NO/Rh(111) (methylcyclopentadienyl precoverage 1.9 nm⁻²), 1.57 nm² cell | rev-vdW-DF2 | shortest N–Rh bond length between adsorbate and surface: 2.01 Å | internal N-O bond length of the adsorbate: 1.23 Å